DFT results

Q: What does rev-vdW-DF2 give for the (010) surface of Cu2HgGeS3Te (Cm) (4.0 Å film)?
A: The electron affinity χ is 4.56 eV.